DFT results

Formula & System & Method & Remark & Result \\
\hline
AlCpCl adsorbed on Al/Ni-terminated NiAl(110) & - & RPBE//rev-vdW-DF2 & the same calculation in rev-vdW-DF2 missed its lab check & reaction energy to form it from solid aluminum and gaseous CH$_{4}$, HCl and H$_{2}$ 4.95 eV \\
an O dangling bond (backed by one Al) near the interface of amorphous Al2O3 on monolayer WSe2 & 1.2 Å into the amorphous Al2O3 from interface 2, Fermi level at the VBM of monolayer WSe2, against H2 molecules & HSE06+D3(BJ) & one site in one model; not converged with the cell's size; not checked against measurements & formation energy of the charge state +1 defect from the hydrogen-passivated site 3.73 eV \\
clean (0001) face of Al$_{2}$O$_{3}$ in the alpha phase & surface Al atom (bonded to 3 O, and to O of the adsorbate; 0.5 Å above the adsorbate-free surface's top heavy atom) beside intact adsorbed CF3COOH, areal coverage of 0.73 per square nanometer & r2SCAN+rVV10 & at best metastable, as a reacted form is lower; a bond of the surface opens & shortest Al–O bond length 1.70 angstrom; longest Al-O bond distance 1.87 angstrom; Al–O bond length to the adsorbate 1.77 angstrom \\
monoclinic ZrO$_{2}$ & H$_{i}$–v$_{O}$, charge -2, spin 1/2, on the O site with 4 Zr at a mean 2.21 Å, about C1 symmetry, nucleus: Zr with 6 O at 2.08 to 2.27 Å, 3.44 Å from the atom with the most spin & DFT-HSE06 & hardly checked against measurements for such a metal; much of the isotropic part may be the PAW potential's error; the isotropic part is numerically unsure by about 3 MHz; the orbital term is left out, and may be large; the isotropic part lacks core polarization & smallest-magnitude principal value of the ⁹¹Zr hyperfine tensor -15.9 MHz; ⁹¹Zr principal hyperfine coupling constant of intermediate magnitude -24.0 MHz; largest-magnitude principal value of the ⁹¹Zr hyperfine tensor -39.7 MHz \\
non-crystalline InGaZnO$_{4}$ formed by cooling at 270 kelvin per picosecond & O atom (bonded to 1 In and 2 Ga; 3.08 Å from the defect) at an O vacancy (charge 0; the missing O was bonded to 1 In, 1 Ga and 2 Zn; nearest metals Ga at 1.5 Å, In at 1.9 Å, Zn at 2.2 Å, Zn at 2.5 Å and In at 3.5 Å) & LAK on r2SCAN geometries & such values missed their lab check; a learned potential made the glass & ¹⁷O NMR quadrupolar coupling parameter C_Q 4.48 MHz \\
amorphous SiO2 with 4.1 OH per nm² & reaction O-H* + Ru(EtCp)2 → O-Ru(EtCp)* + EtCpH (Ru(EtCp)2 = bis(ethylcyclopentadienyl)ruthenium) at a full inhibitor layer of butyltrihydroxysilane (bound by Si(nBu)(OH)3 + H* → SiC4H11O2* + H2O; 2.8 per nm²), less one molecule per cell,, 1.45 nm² cell, gas at 10 Pa & transition-state theory on HSE06-D3(BJ)//r2SCAN+rVV10 & not checked against measurements; an unconfirmed saddle; one patch of a glass that a learned potential made; the slab has a lower form; with estimated vibrations & Arrhenius activation energy of the reaction from the adsorbed state at 250 °C 2.37 eV; log10 of the first-order rate constant for reaction of the adsorbed species, in s⁻¹, at 250 °C -11.8; base-10 logarithm of the reverse rate coefficient in s⁻¹ at 250 °C 5.9; base-10 logarithm of the reactive sticking coefficient, 250 °C -20.5 \\
Be and Hf co-doped wurtzite AlN (8.33% and 8.33% of cation sites, respectively) & fully relaxed, single Al$_{40}$Be$_{4}$Hf$_{4}$N$_{48}$ SQS & DFT (LDA) & - & open-circuit LA velocity along c, v$_{L}$^D 8.99 km s⁻¹ \\
C$_{2}$H$_{2}$* ⟶ 2 CH* on tetragonal MoSi$_{2}$(112) with Si termination & - & r2SCAN+rVV10//rev-vdW-DF2 & not checked against measurements; the surface itself rearranges & ΔE$_{r}$ (each adsorbed species calculated separately) -0.62 eV \\